Calculated properties

4H-plumbous iodide [No. 186], sheet, 4L | r2SCAN+D3(BJ) | IP 6.48 eV
calcium dioxide [No. 71], (001)-oriented surface, 6.8 Å thin film | DFT (r2SCAN) | surface energy 0.85 J/m²
Cu₂Mn₄NiPd₅ [No. 139] | DFT (PBEsol) | DOS near EF (about ±0.4 eV) 0.468 states/eV per atom | spin polarization around the Fermi energy -8.37 % | maximum local spin moment 3.704 Bohr magnetons
WMo2Ru3 [P-6m2], neutral Mo vacancy, 54-atom cell, from the pure elements | DFT (r2SCAN) | E_form 2.49 eV
Ca2Ni3AgSb4 [P-4m2], Pt substituting for Ag, 1 in 4 | hybrid DFT (HSE06) | substitutional energy -1.23 eV
Ga₄O₇Sr [No. 15] | DFT (PBEsol) | E_f -2.17 eV/atom
C15 Cr₂Nb, Sr on the Nb site (Sr_{Nb}), site fraction 1/8 | DFT (PBEsol) | DOS near EF (about ±0.4 eV) 1.047 states/eV per atom
CrF₈Sc₂ [No. 12], (110)-oriented surface, 10.2 Å thin film | hybrid DFT (HSE06) | maximum local spin moment 3.313 Bohr magnetons
Co₃Nb₄ [No. 191] | PET-OMat-S (machine-learned potential) | shear modulus (VRH average) 86.37 GPa | aggregate Young's modulus Y (VRH) 224.6 GPa | elastic stiffness coefficient c11 327.1 GPa | elastic stiffness coefficient c12 113.7 GPa | elastic stiffness coefficient c13 109.2 GPa | elastic stiffness coefficient c33 369.3 GPa
CuIrO₆Sr₂ [No. 87], (100)-oriented surface, 5.3 Å thin film | DFT (PBEsol) (remark: not the ground state) | conduction band minimum below the vacuum level 4.44 eV
Ge₂Pd₃SiTi₃ [No. 189], (10-10)-oriented surface, 11.3 Å thin film | hybrid DFT (HSE06) | calculated energy gap 0.00 eV
BiIn₂Sb [No. 122], (110)-oriented surface, 4.7 Å thin film | hybrid DFT (HSE06) | conduction band minimum below the vacuum level 3.48 eV
ordered Ga₀.₇Al₀.₃ [No. 2], Sn on the Ga site (Sn_{Ga}) (site 4 of 4), site fraction 1/28 | DFT (PBEsol) (remark: doubtful: the cells may differ in a second way, such as a distortion that only some of them made, so their differences needn't come from the stated change) | lattice parameter along the a axis 2.915 Å | length of lattice vector b 5.816 Å | c lattice constant 10.54 Å | doped-site bond distance d_avg, averaged over the 12 nearest neighbours 3.011 Å | volume change per atom 2.267 %
AgAlCd₂O₄ [No. 121], Bi on the Cd site (Bi_{Cd}), site fraction 1/8 | DFT (PBEsol) | substitutional energy 0.34 eV
tetragonal hafnium(IV) oxide, Er on the Hf site (Er_{Hf}), site fraction 1/8 | DFT (r2SCAN) | substitutional energy 2.26 eV
N₄Nb₃O₄Ta [No. 8] | DFT (r2SCAN) (remark: doubtful) | hole effective mass (harmonic mean over directions) 1.866 m_0
Ga₂GeO₄ [No. 40], F on the O site (F_{O}) (site 1 of 3), site fraction 1/24 | DFT (r2SCAN) | calculated widest band gap in the vicinity of the Fermi level 3.508 eV | calculated HOMO-LUMO gap 0.000 eV
Nb3VTe8 [R-3m] | HSE06+D3(BJ) (remark: not the ground state) | DOS near EF (about ±0.4 eV) 0.285 states/eV per atom | spin polarization around the Fermi energy 2.72 % | maximum local spin moment 2.414 Bohr magnetons
pentamolybdenum trisilicide [No. 15], Au on the Mo site (Au_{Mo}) (6-fold site), site fraction 1/20 | DFT (r2SCAN) | substitutional energy 2.39 eV
Mo₃Nb₂Ta [No. 123], (110)-oriented surface, 9.0 Å thin film | r2SCAN+SOC (remark: doubtful: it includes the strain energy of another functional's geometry) | surface energy 2.79 J/m²
CrPt [No. 123] | hybrid DFT (HSE06) | magnetic moment 1.55 μ_B/atom
HgTeCl [P-1], sheet, 3 layers | r2SCAN+D3(BJ) | conduction band minimum below the vacuum level 4.44 eV
CaI₃Tl [No. 11], sheet, 3L | r2SCAN+rVV10 | hole effective mass (harmonic mean over directions) 1.461 m_0
TiSi2 [P3212], Ag substituting for Ti, 1 in 9 | hybrid DFT (HSE06) | substitutional energy 3.37 eV